crystal & symmetry & system & functional & remark & result \\
\hline
AlTi & P4/mmm & V_Ti–B complex, B coordinated by 4 Ti and 8 Al, vacancy formation energy included, B from B2H6 releasing H2, removed Ti referenced to elemental Ti & RPBE on rescaled r2SCAN geometries & not checked against measurements; run without spin, though r2SCAN would give the crystal moments; it has a very soft mode at the vacancy, so its vibrations are rough & energy of dissolution (r2SCAN ZPVE included) 1.49 eV \\
gaseous CrO2Cl2 & - & name: dichlorodioxochromium & ωB97M-V//ωB97X-D3(BJ) & - & Cr 3d character of the added electron's orbital in the geometry-optimised anion 59 %; Cl 3p character of the added electron's orbital in the geometry-optimised anion 18 %; O 2p character of the added electron's orbital in the geometry-optimised anion 18 %; fraction of the excess-electron orbital not spanned by the occupied free-atom shells at the anion equilibrium geometry 5 %; root-mean-square (RMS) radius of the orbital occupied by the extra electron in the geometry-optimized anion 1.4 Å \\
gas-phase dissociative ionization e⁻ + Ru(EtCp)Et(CO)2 → Ru(EtCp)Et(CO) + CO⁺ + 2 e⁻ & - & - & ωB97M-V//ωB97X-D3(BJ) & not checked against measurements & thermochemical threshold Eth(0 K) 15.58 eV \\
reaction MoCp2* → Mo(Cp)* + (Cp)* on Si-terminated tetragonal MoSi2(112) & - & - & r2SCAN+rVV10//rev-vdW-DF2 & this method puts whole depositions too far uphill; the surface itself rearranges & surface reaction energy ΔE, each adsorbate in its own cell -1.99 eV \\
electron-attachment-induced cleavage of vapor-phase TaF3 into neutral TaF2 and the atomic fluorine anion & - & - & ωB97M-V//ωB97X-D3(BJ) & not checked against measurements; a ground state's spin is unsure & thermochemical threshold Eth(0 K) 3.37 eV \\
CH3CHNHCH3(ads) on Ir(111) & - & - & rev-vdW-DF2 & this method missed its lab check & E_f [CH4(g)/NH3(g)/H2(g) reference] 1.02 eV \\
adsorbed SiCl4 on a hydroxylated rutile SnO2(110) slab with 4.7 terminal OH and 4.7 bridging OH per square nanometre & - & molecularly adsorbed at 0.78 per nm² & r2SCAN+rVV10 & - & net charge of the adsorbed species by Bader partitioning 0.01 e; vacuum level shift ΔE_vac due to adsorption 0.00 eV \\
gaseous Ni(EtCp)⁺ & - & triplet, cation of: (ethylcyclopentadienyl)nickel & ωB97X-D3(BJ) & a ground state's spin is unsure & Ni partial atomic charge (Hirshfeld) 0.55 e; total Hirshfeld charge of the C2H5C5H4 fragment 0.45 e; Ni Hirshfeld spin population 1.34; Hirshfeld spin population on the ethylcyclopentadienyl ligand 0.66 \\
gas-phase reaction TeI2 → TeI + I & - & - & CCSD(T)//PBE0-D3(BJ) & spin-orbit coupling is treated only roughly & ΔH_diss(298 K) of the bond 145.5 kJ/mol \\
amorphous InGaZnO_x (In/Ga/Zn molar ratio 2/1/1) & - & Zn atom (bonded to 3 O; to 4 O without the defect; 1.57 Å from the defect) at an O vacancy holding one H (charge -1; as H on metal; the missing O was bonded to 1 Ga and 2 Zn; nearest metals Zn at 1.6 Å, Ga at 1.6 Å, Zn at 2.2 Å, Zn at 2.6 Å and In at 3.3 Å) & HSE06 on r2SCAN geometries & such values missed their lab check; a learned potential made the glass; the structure isn't a minimum in HSE06; it may ionize in a larger cell; metals trap two of the electrons, and in HSE06 such forms are almost never as stable as charge +1 & nuclear quadrupole coupling constant C_Q of ⁶⁷Zn 30.8 MHz \\
gas-phase reaction SeF3⁻ → SeF2⁻ + F & - & - & ωB97M-V//ωB97X-D3(BJ) & not checked against measurements & ΔE of dissociation at 0 K 3.75 eV \\
TaLiO3 & R3c & LiNbO3 structure, under uniaxial compressive stress along [2-1-10] & r2SCAN & - & lowest phonon frequency at 14% compressive strain (small-supercell wavevectors, translational modes excluded, negative if imaginary) 2.87 THz \\
alpha-Al2O3 & R-3c & Ni dopant on an Al site & DD-RSH-CAM & this charge state isn't settled & shortest Ni–O separation, defect charge +1 1.90 Å; Ni dopant offset from the lattice site at q = +1 0.10 Å; shortest Ni–O separation, defect charge 0 1.90 Å; Ni dopant offset from the lattice site at q = 0 0.02 Å; shortest Ni–O separation, defect charge -1 1.98 Å; Ni dopant offset from the lattice site at q = -1 0.03 Å \\
sublimation Ga2(C2H4S2)2(Me)2(s) → Ga2(C2H4S2)2(Me)2(g) (C2H4S2 has SMILES [S-]CC[S-]) & - & P-1 phase, molecular solid, 1 formula unit in each primitive cell & rev-vdW-DF2 & this method missed its lab check on differences between like compounds; a free molecule has an imaginary mode & zero-point energy difference (gas − solid) -4.7 kJ/mol \\
gas-phase dissociation BH2(vinyl)⁺ → BH2⁺ + C2H3 & - & - & ωB97M-V//ωB97X-D3(BJ) & not checked against measurements & ΔE of dissociation at 0 K 3.38 eV \\
reactant-side complex (gas-phase insertion, TiF4 + SiF2 → Ti(SiF3)F3) & - & in the singlet electronic state & ωB97X-D3(BJ) & - & relative entropy at 298 K and 1 bar (vs. separated reactants) -143.2 J/(mol K); Ti–F bond length (additional bond between the reactants) 2.11 Å; Mayer bond order (MBO) of the additional Ti–F bond linking the reactants 0.31; Hirshfeld charge of the first reactant fragment 0.02 e \\
a-InGaZnO4:O_i & - & at a site where it rests at charge 0 as a peroxide ion, with O bonded to Ga at 1.86 Å, and O bonded to Zn at 2.01 Å, In at 2.15 Å, Fermi level at the conduction band minimum, against ½O2 & DD-PBE0 & a learned potential made the glass; not checked against measurements, and a related check on crystals missed; one site in one model & formation energy of the defect in the 0 charge state 0.77 eV; formation energy of the defect in the -2 charge state -1.90 eV \\
t-PbTiO3(001) (space group P4mm) between Co-terminated CoAl(001) electrodes in short circuit & - & monodomain ferroelectric of 17 cation planes with TiO2 terminations, CsCl-type CoAl epitaxially strained to it, atomically sharp interfaces & RPBE on r2SCAN+rVV10 geometries & the same calculation in HSE06 missed its lab check; carriers spilled into the film in r2SCAN+rVV10, so barriers and fields reflect a pinned band edge, not the interface & φBn at the interface where P points from the electrode into the film 0.74 eV; electron SBH at the interface on the head side of the polarization vector -0.30 eV; hole barrier height for polarization directed away from the interface 0.99 eV; Schottky barrier for holes ΦBp (P toward the contact) 2.04 eV \\
AlIr & Pm-3m & disorder due to antisite defects, S_LRO = 0.51, versus 1 for the ordered crystal and 0 for random site occupancy & PBEsol & the lattice partly rebuilt itself on relaxing; a cell changed shape, which a film might not allow; not fully relaxed & Fermi-level DOS per atom 0.42 states/(eV atom); energy per atom relative to the perfect crystal 0.370 eV/atom \\
GaN (space group P63mc) doped with 2.7×10²¹ cm⁻³ Zn (6.25% of the Ga sublattice) & - & periodic dopants in charge state q = 0, undoped lattice parameters from r2SCAN, w/o SOC & r2SCAN & not checked against measurements & EV(doped) − EV(undoped) with the host cores aligned 0.261 eV; Bloch character retained by the valence band edge 67 %; Zn character at the top of the valence band 9.9 %; energy of the minority-spin valence band edge relative to the majority-spin edge 0.152 eV; change in CBM energy due to doping, with the host atom cores as reference 0.118 eV; fraction of spectral weight preserved at the conduction band edge 99 % \\
gas-phase dissociative ionization e⁻ + VMe3 → VMe2⁺ (rearranged) + CH3 + 2 e⁻ & - & - & PBE0-D3(BJ)//ωB97X-D3(BJ) & not checked against measurements & thermochemical threshold Eth(0 K) 8.67 eV \\
Rh5Mg2GeB2 & P4/mbm & r²SCAN geometry & r2SCAN + spin-orbit coupling & - & vF (Fermi-surface average) 4.83 ×10⁵ m/s \\
a-SiO2 (4.1 OH/nm²) & - & MoOCl4 adsorbed on a full inhibitor layer of ethanol (bound by EtOH + OH* → C2H5O* + H2O; 3.4 per nm²), less one molecule per cell,, in-plane cell area 1.45 nm², pressure of the gas 10 Pa & transition-state theory on r2SCAN+rVV10 & not checked against measurements; one patch of a glass that a learned potential made; the slab has a lower form; with estimated vibrations & log10(θ) at adsorption-desorption equilibrium for the intact molecule, 400 °C, reactions ignored -6.5 \\
clean Pt(111) & - & inhibitor layer of pyridine (bound by pyridine → C5H4N* + ½ H2), A = 1.67 nm² per cell & RPBE//r2SCAN+rVV10 & r2SCAN+rVV10 missed its lab check on layers' densities and losses & ΔE per molecule added, θ = 3.6 → 4.2 nm⁻² 1.44 eV; ΔE per molecule added, θ = 4.2 → 4.8 nm⁻² 2.12 eV \\
InAl7N8 & Cm & Ag on Al's site, an ordered alloy, on the 2a site with 4 N neighbours at a mean 1.91 Å & r2SCAN & - & Bader charge of the Ag atom in charge state -2 0.32 e \\
Si2Cl6 adsorption on Ge(100)-2×1 with a single Cl on each atom of every dimer & - & molecularly adsorbed at 0.78 per nm² & r2SCAN+rVV10 & - & shortest nonbonded Cl···Cl distance between adsorbate and surface 3.58 Å; largest Si-Si bond length change upon adsorption 0.033 Å; maximum adsorption-induced Si–Cl bond length change 0.005 Å \\
unsupported 5-cation-layer (111) slab cleaved from ferroelectric o-HfO2 (Pca21) & - & P ∥ c, 2 H2O(ads) per face and 1 H⁺ transferred (+ face → − face) per 45 Å² cell & r2SCAN+rVV10 & not checked against measurements & surface stress along the 7.11 Å cell edge (tensile positive) 3.13 N/m; in-plane surface stress normal to the 7.11 Å lattice vector (positive = tensile) 2.39 N/m; absolute value of the shear surface stress τxy with x parallel to the 7.11 Å lattice vector 0.45 N/m \\
p(2×2) asymmetric-dimer reconstruction of clean Si(100) & - & surface Si atom (bonded to 3 Si, and to C of the adsorbate; 0.5 Å below the adsorbate-free surface's top heavy atom) beside intact adsorbed Mo(CO)6, at a coverage of 0.85/nm² & r2SCAN on r2SCAN+rVV10 geometries & at best metastable, as a reacted form is lower & ground-state Bader charge of Si 0.46 e; Q_Bader of Si (final state, incl. core-hole charge) -0.87 e \\
gas-phase reaction GeCl2(OiPr)2 → GeCl(OiPr)2 + Cl & - & - & ωB97M(2)//PBE0-D3(BJ) & - & ΔH_diss(298 K) of the bond 395.9 kJ/mol \\
CaTiO3 perovskite & - & (001) film clamped to the lattice of SrRuO3, space group Pmn21 & LDA & not checked against measurements & calculated band-gap energy 2.70 eV \\
breakdown of CH2C(C)CHC already adsorbed on ruthenium (0001) into CH2CCHC* and adsorbed C & - & - & r2SCAN+rVV10//rev-vdW-DF2 & not checked against measurements & surface reaction energy ΔE, each adsorbate in its own cell 0.06 eV \\
B19 WIr & Pmma & - & r2SCAN + spin-orbit coupling & not checked against measurements & specific Sharvin conductance, (001) plane 0.741 ×10¹⁵ S/m²; specific Sharvin conductance, (100) plane 0.829 ×10¹⁵ S/m²; specific Sharvin conductance, (010) plane 0.933 ×10¹⁵ S/m²; specific Sharvin conductance, (110) plane 0.956 ×10¹⁵ S/m²; specific Sharvin conductance, (101) plane 0.831 ×10¹⁵ S/m²; specific Sharvin conductance, (011) plane 0.924 ×10¹⁵ S/m² \\